Calculated properties

Q: What does ωB97X-D3(BJ) give for the TS of the silylation Rh(CH2CHCH2)3(g) + Si2Cl6(g) → Rh(CH2CHCH2)2(SiCl3)(g) + SiCl3CH2CHCH2(g) (singlet-state reaction)?
A: The magnitude of the imaginary wavenumber is 116 cm^-1 and the q_Hirshfeld (first reactant fragment) is 0.58 e.